First-principles data

An O atom (bonded to 3 In and 1 Zn; 2.72 Å from the defect) at two interstitial H from a split H2 (charge 0; as one H on metal and a hydroxyl; the metals nearest to either H are Zn at 1.6 Å, In at 2.7 Å, In at 2.8 Å, Zn at 2.8 Å and In at 3.1 Å) in amorphous In-Ga-Zn oxide (In:Ga:Zn = 2:1:2) was studied in r2SCAN (remark: not checked against measurements; a learned potential made the glass; with the core hole its sign may differ), where its O 1s BE shift (initial state only) vs. mean O BE of the defect-free film equals 0.11 eV and its initial-state O 1s core-level shift (CLS) from the same atom's binding energy in the pristine structure equals -0.41 eV.
An O atom (bonded to 3 In; 3.64 Å from the defect) at interstitial H (charge -1; as a hydroxyl; nearest metals Ga at 2.3 Å, In at 2.7 Å, Zn at 2.7 Å, In at 2.9 Å and In at 3.0 Å) in non-crystalline In–Ga–Zn oxide with [In]:[Ga]:[Zn] = 2:1:3 was studied in r2SCAN (remark: not checked against measurements; a learned potential made the glass; the structure isn't a minimum in HSE06; it may ionize in a larger cell; metals trap two of the electrons, and in HSE06 such forms are almost never as stable as charge +1; without the cell's charged background, about 0.2 eV higher per unit of positive charge; with the core hole its sign may differ), where its O 1s BE shift (initial state only) vs. mean O BE of the defect-free film equals -0.33 eV and its initial-state O 1s core-level shift (CLS) from the same atom's binding energy in the pristine structure equals 0.07 eV.